scalar-relativistic r²SCAN run on isolated Mo⁰–Xe⁰ atom pair, unrestricted formalism, lowest electronic state obtained finished: ⟨S²⟩ value at R = 2.4 Å = 12, ⟨S²⟩ value at R = 2.6 Å = 12, ⟨S²⟩ value at R = 2.8 Å = 12, ⟨S²⟩ value at R = 3 Å = 12, ⟨S²⟩ value at R = 3.25 Å = 12, ⟨S²⟩ value at R = 3.5 Å = 12
RPBE//rev-vdW-DF2 run on step in which adsorbed H2O and adsorbed Br react to give adsorbed HBr and adsorbed OH on Mo(111) (remark: not checked against measurements) finished: energy change of the surface reaction, each species adsorbed on its own = 1.42 eV
HSE06 + transition-state theory with r²SCAN prefactors run on interstitial H2 in a-InGaZnO with In:Ga:Zn = 1:4:1, average over sites adjacent to voids (remark: a learned potential made the glass; not checked against measurements) finished: decimal logarithm of the per-second rate of the lowest-barrier step from H2 to a metal-bonded H plus a hydroxyl group at 100 °C, charge 0 = 2.0, decimal logarithm of the per-second rate of the lowest-barrier step from H2 to a metal-bonded H plus a hydroxyl group at 250 °C, charge 0 = 4.9, decimal logarithm of the per-second rate of the lowest-barrier step from H2 to a metal-bonded H plus a hydroxyl group at 400 °C, charge 0 = 6.4
ωB97M(2)//PBE0-D3(BJ) run on gas-phase reaction Rh(acac)(chd) + H2 → RhH(chd) + Hacac, acac: acetylacetonato, chd: 1,3-cyclohexadiene (remark: not checked against measurements; the saddle lies below the separated products; oxidative addition wasn't searched) finished: enthalpy of activation at 298 K (one step, relative to separated reactants) = 112.9 kJ/mol